First-principles data

We ran PET-MAD-S 1.6 (machine-learned potential) on the (100) surface of lanthanum antimonide (LaSb$_{2}$) [P4/nmm] (9.0 Å thin film) and found that its E$_{surf}$ is 0.70 J m-2.

When the (110) surface of CaYPt2 [Fm-3m] (9.7 Å film) is calculated with r2SCAN+SOC (remark: doubtful: it includes the strain energy of another functional's geometry), the E$_{surf}$ is 0.99 J m-2.

We ran DFT (r2SCAN) on the (10$\bar{1}$0) surface of magnesium yttrium copper silicide (Mg$_{3}$Y$_{3}$CuSi$_{2}$) [P$\bar{6}$2m] (12.4 Å thin film) and found that its E$_{surf}$ is 1.36 J m-2.

We ran PET-OMat-S (machine-learned potential) on the (010) surface of intermetallic CoPdNi$_{3}$ [Cm] (7.6 Å thin film) and found that its E$_{surf}$ is 2.10 J m-2.